trigonal Mo2 Se8 Ti1 W1 [P3m1], +3.6% [11-20] uniaxial strain, lateral dimensions fixed by LDA → density of states within about 0.4 eV of the Fermi level 0.168 states/eV per atom
cubic S4 Sn1 Sr3 [Pm-3m] by PET-MAD-S 1.6 (machine-learned potential) → longitudinal speed of sound in a polycrystal 4.960 km/s, transverse speed of sound in a polycrystal 2.881 km/s, elastic Debye temperature 317.6 K
VCrPt6 [P-6m2] by HISS → computed band gap 0.0 eV
SrCaIr2O6 [C2/m] by r²SCAN → formation energy -1.9 eV per atom
hexagonal Sc1 Ta1 Zr6 [P-6m2] by LDA → density of states within about 0.2 eV of the Fermi level 1.097 states/eV per atom
tetragonal As4 Be2 Pb1 Sn1 [I-4], at 1 GPa by HSE12s → computed smallest direct gap 0.859 eV
rhombohedral Cu2 S3 [R-3m] by HSEsol → density of states within about 0.2 eV of the Fermi level 0.465 states/eV per atom
tetragonal Ga4 Pd3 Ru1 Sr2 [P-4m2] by PET-OMat-S (machine-learned potential) → shear modulus (Hill average) 26.56 GPa, Young's modulus (Hill average) 71.65 GPa, elastic constant C11 119.3 GPa, elastic constant C12 54.10 GPa, elastic constant C13 66.97 GPa, elastic constant C33 96.41 GPa